We ran LAK with a full core hole on r2SCAN geometries on an O atom (neighbours Zn at 2.00 Å (which has 4 O), In at 2.03 Å (6 O), In at 2.09 Å (5 O); 3.78 Å from the defect) at an O vacancy (charge 0; the missing O was bonded to 3 In; nearest metals In at 1.9 Å, In at 2.1 Å, In at 2.4 Å, Ga at 3.3 Å and Ga at 3.6 Å) in amorphous InGaZnO4 of low density (4.75 g/cm³) (remark: such values missed their lab check; a learned potential made the glass) and found that its shift in the O K-edge absorption threshold with respect to the same atom without the defect is -0.52 eV and its O K-edge XAS centroid shift vs. the same atom in the defect-free structure is 0.38 eV.